Calculated properties

GaAlIn2PAs3 [Pmm2] was studied in r²SCAN, where its calculated band gap equals 0.93 eV.
Within mTASK, CoCu2 [P-62m] is found to have a net moment of 0.64 μB per atom.